Simulation summary

rev-vdW-DF2 gives splitting of CoH(PF3)3* into co-products CoH(PF3)2* and PF3* on the (0001) face of cobalt (remark: this method missed its lab check) an activation barrier relative to the adsorbed reactant of 0.47 eV.

HSE predicts that a nearest-neighbor F_O–Nb_Zr pair in monoclinic ZrO2 (P2_1/c) (charge 0, spin 1, on the O site with 3 Zr at a mean 2.09 Å, about C1 symmetry, nucleus: O with 2 Zr at 2.04 to 2.07 Å and 1 Nb at 2.13 Å, 2.13 Å from the atom with the most spin) has a ¹⁷O Fermi contact term of 1.11 MHz, a ¹⁷O anisotropic hfi parameter (A∥ − a)/2 of -1.09 MHz, a ¹⁷O CQ of 0.74 MHz, an asymmetry of the EFG tensor of 0.49, a net spin within the atom's Voronoi cell of 0.036 electrons and an atomic p spin population ρp (PAW sphere) of 0.002 electrons.

LDA predicts that antipolar Pbca-HfO2 with 6.25% of the host cations replaced by gadolinium and 1.56% of the oxygen sites left vacant to compensate (epitaxial constraint: polar phase (001), biaxial strain 0%, orientation of lowest energy for this phase, 1 SQS, Hf30Gd2O63) (remark: not checked against measurements) has an energy relative to the polar orthorhombic Pca2_1 film of -11.3 meV per formula unit.

r²SCAN+rVV10//rev-vdW-DF2 gives the elementary step Al(N(CH3)2)3* + RuCl4* → Al(N(CH3)2)3Cl* + RuCl3* on RuAl(110) with mixed Al/Ru termination (remark: the same calculation in rev-vdW-DF2 missed its lab check; the slab's lower magnetic state isn't used; further bonds break past the saddle) an E_act vs. separately adsorbed reactants of 1.21 eV.

r²SCAN on r²SCAN+rVV10 geometries predicts that intact adsorbed LaCp3 on hydroxyl-terminated α-Al2O3(0001) at a bridging OH coverage of 15.3 nm⁻² (adsorbate coverage of 0.73 per nm²) has a change in the vacuum energy level from the adsorbate-free to the adsorbate-covered surface of 0.69 eV.

rev-vdW-DF2 gives OH adsorbed on Si-terminated Mo3Si(110) with 14.8 × 10¹⁴ atoms/cm² of predeposited Si (periodic surface cell of 1.35 square nanometres) (remark: the layer has a lower arrangement that the search missed) a Bader net charge Q_ads of -0.80 e, a change in surface work function after adsorption of -0.22 eV and a wavenumber of the stiffest harmonic adsorbate mode of 3705 cm-1.

r²SCAN+rVV10 with HSE06 band edges + a hydrogenic model with r²SCAN's band mass predicts that a Na_Bi center in rhombohedral Bi2Te3 (remark: spin-orbit coupling matters here, and is left out; this method missed its lab check) has an ε(0/-1) − Ev of 0.00 eV, an Ec − ε(0/-1) of 0.84 eV, an ε(-1/-2) − Ev of 0.00 eV and an Ec − ε(-1/-2) of 0.84 eV.

HISS gives Si on Hf's site near the interface of HfO2/SiO2 on Si(001) (0.1 Å into amorphous SiO2 from interface 3 (second SiO2/HfO2 interface), site bonded to 7 O) (remark: one site in one model; shallow levels aren't counted; includes a wider rearrangement of the stack) a stable charge state throughout the Si band gap of 0.00 e.

collision theory for hard spheres 5 Å across predicts that the abstraction IrCl3(g) + SiCl3(g) → IrCl2(g) + SiCl4(g) (remark: not checked against measurements; no saddle was found, and the real rate may be far lower) has a log10 of the upper-bound bimolecular rate constant in cm³/(molecule·s) at 100 °C (high-pressure limit) of -9.6, a log10 of the upper-bound bimolecular rate constant in cm³/(molecule·s) at 200 °C (high-pressure limit) of -9.6, a log10 of the upper-bound bimolecular rate constant in cm³/(molecule·s) at 300 °C (high-pressure limit) of -9.5 and a log10 of the upper-bound bimolecular rate constant in cm³/(molecule·s) at 400 °C (high-pressure limit) of -9.5.

RPBE on r²SCAN geometries gives Ti migration by the vacancy mechanism in Ni3Si (Pm-3m) (on Ni's site, paired with a vacancy of Ni, rich limits set by the pure elements or spontaneous vacancies, ignoring other compounds) (remark: the same calculation in r2SCAN missed its lab check; an upper bound; diffusion in real samples may be far faster) an activation energy of diffusion with equilibrium vacancies, Ni-rich of 2.20 eV and an activation energy of diffusion with equilibrium vacancies, Si-rich of 1.63 eV.

HSE06 on r²SCAN geometries predicts that an O atom (bonded to 2 In and 2 Zn; 2.69 Å from the defect) at an O vacancy holding one H (charge +1; as H on metal; the missing O was bonded to 3 In and 1 Zn; nearest metals In at 2.2 Å, In at 2.5 Å, Zn at 2.5 Å, In at 2.5 Å and In at 3.0 Å) in a-In–Ga–Zn–O with cation ratio In:Ga:Zn = 1:3:6 (remark: such values missed their lab check; a learned potential made the glass) has a ¹⁷O NMR quadrupolar coupling parameter C_Q of -1.82 MHz.

LAK on r²SCAN geometries predicts that an O atom (bonded to 1 In, 1 Ga and 2 Zn; 3.86 Å from the defect) at interstitial H (charge -1; as a hydroxyl; nearest metals Zn at 2.4 Å, Ga at 2.5 Å, In at 2.6 Å, Zn at 2.7 Å and Zn at 2.7 Å) in a-In–Ga–Zn–O with cation ratio In:Ga:Zn = 1:4:1 (remark: such values missed their lab check; a learned potential made the glass; it may ionize in a larger cell; metals trap two of the electrons, and in HSE06 such forms are almost never as stable as charge +1; the sign means little, as η is near 1) has a ¹⁷O NMR quadrupolar coupling parameter C_Q of -1.42 MHz.

HSE06 on r²SCAN+rVV10 geometries gives tetragonal (P42/nmc) ZrO2 with Y on 9.38% of the cation sites and V on 9.38% of the cation sites (stress-free, one quasi-random Zr26Y3V3O64 cell) (remark: not checked against measurements) a calculated electronic band gap (counting any defect levels) of 3.69 eV.

PBE0-D3(BJ)/SMD//B3LYP-D4 with no outer waters gives the aqueous equilibrium [Cu(H2O)6]²⁺ + C5H8NO2⁻ ⇌ [Cu(C5H8NO2)(H2O)4]⁺ + 2 H2O (ligand, in any protonation state: L-prolinate) (remark: the same calculation in ωB97M-V/SMD missed its lab check; the method's mean absolute error on like measurements is 10.0 log units) a log10 of the stability constant at 25 °C of 19.8.

HSE predicts that B on Be's site next to B on Be's site in wurtzite BeO (P63mc) (in its lowest form at each charge) (remark: not checked against measurements) has a ΔE_form at ε_vol = -1.5% (hydrostatic), q = -1, EF at VBM of 174 meV, a ΔE_form at ε_vol = +1.5% (hydrostatic), q = -1, EF at VBM of -174 meV, a strain-induced shift in formation energy under -2% in-plane biaxial strain on (001), q = -1, EF = E_VBM of 469 meV, a strain-induced shift in formation energy under +2% in-plane biaxial strain on (001), q = -1, EF = E_VBM of -634 meV, an E_form(ε = -1%) − E_form(ε = 0), uniaxial σ ∥ [100], q = -1, EF = EV, lowest-energy orientation of 13 meV and an E_form(ε = +1%) − E_form(ε = 0), uniaxial σ ∥ [100], q = -1, EF = EV, lowest-energy orientation of -164 meV.

rev-vdW-DF2//r²SCAN+rVV10 predicts that the ligand transfer F* + TiBr4 → Br* + TiFBr3, which hands Br to a top La atom (originally bonded to 9 F) on (0001) LaF3 surface (in-plane supercell area: 1.33 nm2) (remark: r2SCAN+rVV10 missed its lab check on barriers; a higher saddle may lie on the way; other bonds change too; the saddle may be that of another motion) has an E(TS) − E(adsorbed state) of 0.38 eV, an ETS relative to the separated reactants of -0.57 eV, a transition-state energy relative to the adsorbed products of 0.69 eV and an overall barrier height with desorption, max(Ej − Ei) for state j after state i of 0.99 eV.

r²SCAN predicts that a Ga atom (bonded to 4 O; 3.83 Å from the defect) at an O vacancy holding one H (charge -1; as H on metal; the missing O was bonded to 1 Ga and 2 Zn; nearest metals Zn at 1.2 Å, Zn at 1.8 Å, Ga at 1.9 Å, Zn at 3.3 Å and Ga at 3.8 Å) in low-density amorphous structure of InGaZnO4 at 5.53 grams per cubic centimetre (remark: such values missed their lab check; a learned potential made the glass; it may ionize in a larger cell; metals trap two of the electrons, and in HSE06 such forms are almost never as stable as charge +1) has a gallium-71 quadrupolar coupling C_Q of -10.4 MHz and an asymmetry ηQ of the quadrupole coupling tensor of 0.77.

HSE gives an Ar_i center in ordered Mg0.125Zn0.875Se (F-43m) (alloy with ordered site occupancies) a closest argon–magnesium distance, charge state 0 of 2.49 Å.

r²SCAN with HSE06 band edges predicts that an Ag_i center in anosovite-type Ta3N5 (remark: a lower state may be missing; a further charge may be stable) has a lowest stable net charge of 0.00 e.

GGA-PBEsol gives Mn on the Si sublattice at the (101) twin in C54 TiSi2 (2.49 at./nm² of solute, a < b < c) a μ(Mn solute) of 2.57 μB.

ωB97M-V/SMD//B3LYP-D4 predicts that the first intermediate in the aqueous cleavage of the Si-Si bond of SiH(SiH3)2-SiH3 (a cluster model of silicon) by F⁻ (3 further explicit waters, etchant at 1 mol/L, associative path; at this point: adduct) has a Wiberg bond index (WBI) for the Si-Si bond to the departing group of 0.97, a central Si atomic charge (IAO) of 0.36 e, a leaving Si atom charge (IAO) of 0.34 e and a Wiberg bond index (WBI) for the new Si-F bond of 0.27.

r²SCAN+rVV10 predicts that the ligand transfer F* + GaCl3 → Cl* + GaFCl2, which hands Cl to a top Li atom (originally bonded to 5 F) on (100) LiF surface (in-plane supercell area: 1.18 nm2) (remark: not checked against measurements; the product has a lower form) has an energy change of reaction, separated reactants to products after desorption of 2.34 eV.

LAK on r²SCAN geometries predicts that an O atom (bonded to 2 In, 1 Ga and 2 Zn at 1.89 to 2.50 Å) in a-In–Ga–Zn–O with cation ratio In:Ga:Zn = 2:1:3 (quenched sample no. 5, free of defects) (remark: such values missed their lab check; a learned potential made the glass) has a ¹⁷O NMR quadrupolar coupling parameter C_Q of 0.88 MHz.

r²SCAN ΔSCF on HSE06 geometries gives a Ga atom (bonded to 4 O at 1.76 to 1.89 Å; 2.8 Å from the defect's centre; 2.0 Å into the amorphous InGa3Zn2O8 from the interface) at an O vacancy with added F (charge +1; 1.1 Å into the amorphous InGa3Zn2O8 from the interface) in a stack of bilayer of a-HfO2 on top of a-InGa3Zn2O8 (remark: atoms' shifts narrowly missed their lab check; one small model of the interface; includes a wider rearrangement of the stack) a Ga 2p binding energy shift relative to the average inside the defect-free amorphous InGa3Zn2O8 of -0.23 eV.